When Mg5ZnTe6 [#162] is calculated with DFT (LDA), the MgTe–ZnTe mixing energy (P63/mmc endmembers as reference) is 16.65 meV/atom.